We ran rev-vdW-DF2 on the reaction CHCHCHCHC* → CHCHCHC* + CH* on Ru(0001) and found that its breaking C–C bond length in the transition state is 2.01 Å, its ν_imag of the transition state (magnitude, slab frozen) is 386 1/cm, its net Bader charge of the adsorbate at the transition state is -1.03 e and its zero-point energy correction to the forward activation energy is -0.07 eV.

When CH₂CO* → CH₂* + CO* on Ni-terminated δ-Ni₂Si(100) (lattice parameters b < a < c) is calculated with rev-vdW-DF2, the breaking C–C bond length in the transition state is 1.72 Å, the ν_imag of the transition state (magnitude, slab frozen) is 229 1/cm, the net Bader charge of the adsorbate at the transition state is -0.69 e and the zero-point energy correction to the forward activation energy is -0.02 eV.

When the reaction C2H2* → 2 CH* on Mo/Si-terminated tetragonal MoSi2(110) is calculated with rev-vdW-DF2, the breaking C–C bond length in the transition state is 2.02 Å, the ν_imag of the transition state (magnitude, slab frozen) is 454 1/cm, the net Bader charge of the adsorbate at the transition state is -2.26 e and the zero-point energy correction to the forward activation energy is -0.10 eV.

We ran rev-vdW-DF2 on CH₂CH(a) → CH₂(a) + CH(a), TiN(100), N/Ti termination and found that its breaking C–C bond length in the transition state is 2.95 Å, its ν_imag of the transition state (magnitude, slab frozen) is 102 1/cm, its net Bader charge of the adsorbate at the transition state is -0.74 e and its zero-point energy correction to the forward activation energy is -0.11 eV.

When the carbon-depositing step CHC* → CH* + C* on mixed nickel/silicon-terminated NiSi(111) is calculated with rev-vdW-DF2 (remark: the saddle has no imaginary mode on a rigid slab; the surface itself rearranges; the barrier may be too low, as DFT didn't follow the whole path), the breaking C–C bond length in the transition state is 2.25 Å, the net Bader charge of the adsorbate at the transition state is -3.00 e and the zero-point energy correction to the forward activation energy is -0.06 eV.

We ran rev-vdW-DF2 on the reaction star-C4* → CCC* + C* on Al-terminated θ-CuAl2(001) (star-C4: three bare carbon atoms around a fourth) (remark: the surface itself rearranges) and found that its breaking C–C bond length in the transition state is 2.06 Å, its ν_imag of the transition state (magnitude, slab frozen) is 339 1/cm, its net Bader charge of the adsorbate at the transition state is -5.42 e and its zero-point energy correction to the forward activation energy is -0.05 eV.

When the elementary step C₂H₂* → 2CH* on the Rh(211) surface is calculated with rev-vdW-DF2 (remark: a much lower path may exist), the breaking C–C bond length in the transition state is 2.31 Å, the ν_imag of the transition state (magnitude, slab frozen) is 213 1/cm, the net Bader charge of the adsorbate at the transition state is -0.49 e and the zero-point energy correction to the forward activation energy is -0.07 eV.

We ran rev-vdW-DF2 on the dissociation step *CHCHCC → *CHCC + *CH on the (111) facet of Cu and found that its breaking C–C bond length in the transition state is 2.36 Å, its ν_imag of the transition state (magnitude, slab frozen) is 133 1/cm, its net Bader charge of the adsorbate at the transition state is -1.25 e and its zero-point energy correction to the forward activation energy is -0.09 eV.

When the reaction CCCH2CH(O)CC* → CCCH2CHO* + C2* on W(110) is calculated with rev-vdW-DF2 (remark: the barrier may be too low, as DFT didn't follow the whole path), the breaking C–C bond length in the transition state is 2.35 Å, the ν_imag of the transition state (magnitude, slab frozen) is 154 1/cm, the net Bader charge of the adsorbate at the transition state is -3.25 e and the zero-point energy correction to the forward activation energy is -0.09 eV.

When the reaction CHC* → CH* + C* on N-terminated ε-TaN(10-11) is calculated with rev-vdW-DF2, the breaking C–C bond length in the transition state is 2.33 Å, the ν_imag of the transition state (magnitude, slab frozen) is 392 1/cm, the net Bader charge of the adsorbate at the transition state is -1.77 e and the zero-point energy correction to the forward activation energy is -0.06 eV.

We ran rev-vdW-DF2 on the reaction ring-C6* → chain-C6* on Si-terminated CoSi2(111) (chain-C6: a chain of bare carbon atoms, ring-C6: a ring of bare carbon atoms) and found that its breaking C–C bond length in the transition state is 2.01 Å, its ν_imag of the transition state (magnitude, slab frozen) is 426 1/cm, its net Bader charge of the adsorbate at the transition state is -2.68 e and its zero-point energy correction to the forward activation energy is -0.04 eV.

We ran rev-vdW-DF2 on the dissociation step *C₂H₅ → *CH₃ + *CH₂ on the (321) facet of Mo and found that its breaking C–C bond length in the transition state is 2.14 Å, its ν_imag of the transition state (magnitude, slab frozen) is 456 1/cm, its net Bader charge of the adsorbate at the transition state is -0.77 e and its zero-point energy correction to the forward activation energy is -0.15 eV.